Calculated properties

Task: estimate the HSE06 on r²SCAN+rVV10 geometries result for HfO₂:Ce (Pca2₁, Ce on 6.25% of cation sites) (film constrained in plane to the (001) net of the polar phase, biaxially strained by -3%, own lowest-energy orientation, alloy modeled by one Hf₃₀Ce₂O₆₄ SQS) (remark: not checked against measurements).
Answer: computed band gap (counting any defect levels) 4.13 eV

Q: What does rev-vdW-DF2 with spin-orbit coupling give for a 6-layer stack of MoSe2 in AbA BcB CaC AbA BcB CaC stacking (sites lettered from the bottom, anions in capitals) (remark: not checked against measurements)?
A: The computed band gap is 0.79 eV.

Q: What does HSE06 on r²SCAN+rVV10 geometries give for gadolinium- and fluorine-doped tetragonal Hf₀.₅Zr₀.₅O₂ (space group P42/nmc) with Gd on 6.25% of the cation sites and F on 3.12% of the anion sites (zero stress, one Hf₁₅Zr₁₅Gd₂O₆₂F₂ special quasirandom structure (SQS)) (remark: not checked against measurements; 4f levels left out)?
A: The computed band gap (counting any defect levels) is 5.92 eV.

Task: estimate the HSE06 on r²SCAN+rVV10 geometries result for a bilayer of α-In2Se3 (fourfold side up) on α-In2Se3 (fourfold side down) in AbBcA CaBbC stacking (site order: bottom to top, uppercase = anion) (remark: not checked against measurements).
Answer: computed band gap 1.37 eV